Computed values

Task: estimate the PET-OMat-S (machine-learned potential) result for SnPbTe2 (space group R-3m).
Answer: formation energy per atom -0.35 eV per atom

Task: estimate the PBEsol result for Ce3Li2NaS6 (space group C2/m).
Answer: formation energy per atom -1.72 eV per atom

Q: What does HSE06 give for InIr2Zr (space group Fm-3m) (remark: doubtful: it includes the strain energy of another functional's geometry)?
A: The formation energy per atom is -0.74 eV per atom.

Q: What does LDA give for Mg2Hg3Zn3S8 (space group P3m1) (remark: doubtful: it includes the strain energy of another functional's geometry)?
A: The formation energy per atom is -0.76 eV per atom.

Task: estimate the PET-OMat-S (machine-learned potential) result for Co4Ni2Pt3 (space group C2/m).
Answer: formation energy per atom -0.01 eV per atom

Q: What does HSE06 give for BTeZr2 (space group R-3m)?
A: The formation energy per atom is -0.91 eV per atom.

Task: estimate the r²SCAN result for LaOS (space group I4/mmm).
Answer: formation energy per atom -2.92 eV per atom

Task: estimate the rVV10 result for BiClZn (space group Cmcm).
Answer: formation energy per atom -0.54 eV per atom